Cd4HgZnTe6 (space group P3m1) / PET-OMat-S (machine-learned potential) / mean atomic volume: 35.3 Å³ per atom
Br₂Ca₂FH (space group P4̄m2) / DFT (r2SCAN) / mean atomic volume: 20.5 Å³ per atom
Ge₂MnRuSc (space group I4̄m2), same cell size and shape as YMnRuGe₂ / DFT (PBEsol) / magnetization M: 0.55 μB/atom
BaS₄SrTi (space group I4mm) / DFT (PBEsol) / heat of formation: -1.82 eV per atom
Cl₂FLa (space group R3m) / rev-vdW-DF2 (remark: doubtful: two programs disagree under rev-vdW-DF2) / computed minimum direct energy gap: 4.066 eV
HoSe₂Tl (space group R3̄m) / WC / density of states N(E) averaged over approximately EF ± 0.2 eV: 4.161 states/eV per atom / Fermi velocity averaged over the Fermi surface: 0.297 10⁵ m/s / spin polarization near the Fermi level: -98.04 % / highest spin moment of any atom: 3.701 μ_B
La2Pt2SiGe3 (space group Amm2), -1.5% uniaxial strain along [001] / DFT (PBEsol) / density of states N(E) averaged over approximately EF ± 0.2 eV: 0.366 states/eV per atom / uniaxial stress (tension positive): -1.885 GPa
Sc2InAuSe4 (space group P2/m) / DFT-LDA / density of states N(E) averaged over approximately EF ± 0.2 eV: 0.147 states/eV per atom
Al₂C₂Mo₅N (space group R3̄m) / r2SCAN+rVV10 (remark: doubtful: it includes the strain energy of another functional's geometry) / heat of formation: -0.14 eV per atom
HfSSe₅Sn₂ (space group P3m1), +1.5% uniaxial strain parallel to [11̄00] / rev-vdW-DF2 (remark: doubtful: two programs disagree under rev-vdW-DF2) / directionally averaged hole effective mass (harmonic mean): 0.752 m0
NbS2 (space group P63/mmc) / rVV10 / mean atomic volume: 19.7 Å³ per atom
AgAlGeS₄ (space group C2) / rSCAN / computed bandgap energy: 1.86 eV
AsSbSeTe₂ (space group C2), at a pressure of 4 GPa / hybrid DFT (HSE06) / computed bandgap energy: 0.00 eV
AlAsB₃P₃ (space group Cm) / DFT (r2SCAN) / heat of formation: -0.20 eV per atom
AcLaSeTe₃Tl₂ (space group C2/m), biaxially strained by -1% in the (001) plane / hybrid DFT (HSE06) / lattice parameter a: 16.03 Å / lattice parameter b: 9.250 Å / cell parameter along the c axis: 9.784 Å / ρ: 6.786 g cm⁻³ / ⟨dNN⟩: 3.221 Å / shortest center-to-vertex distance in the Te coordination polyhedron: 3.232 Å
Co₂F₆Pb (space group P3̄1m) / SevenNet-l3i5 (machine-learned potential) / lowest Γ-point phonon frequency excluding acoustic modes (imaginary reported as negative): 82.44 cm⁻¹
CoRhSnTi (space group R3m) / PET-OMat-S (machine-learned potential) / second-order elastic constant C44: 59.93 GPa / ν (Hill average): 0.325 / longitudinal acoustic velocity (polycrystalline average): 5.368 km s⁻¹ / vt (polycrystal): 2.735 km s⁻¹ / Debye temperature from elastic constants: 368.0 K
PtPd2Ni6 (space group C2/m) / DFT (PBEsol) / magnetization M: 0.59 μB/atom
Ga₃Y (space group Pm3̄m) / LAK (remark: doubtful) / density of states N(E) averaged over approximately EF ± 0.2 eV: 0.409 states/eV per atom / Fermi velocity averaged over the Fermi surface: 7.144 10⁵ m/s
AlN₃P₂ (space group P3̄m1) / r2SCAN+D3(BJ) / density of states N(E) averaged over approximately EF ± 0.4 eV: 0.172 states/eV per atom
C₁₂H₄I₄O₂S₄ (space group P1̄), at a pressure of 1.5 GPa / PET-MAD-S 1.6+D3(BJ) (machine-learned potential) / lowest Γ-point phonon frequency excluding acoustic modes (imaginary reported as negative): 44.56 cm⁻¹
As₃Ti₂Y (space group I4/mmm), same cell size and shape as YSc₂As₃ / PBEsol+DMFT / computed bandgap energy: 0.00 eV
Ge2SnSeTe2 (space group Immm) / hybrid DFT (HSE06) / computed bandgap energy: 0.29 eV
Hf₃O₉Pb₂Sn (space group Cmmm) / DFT (PBEsol) / mean atomic volume: 13.8 Å³ per atom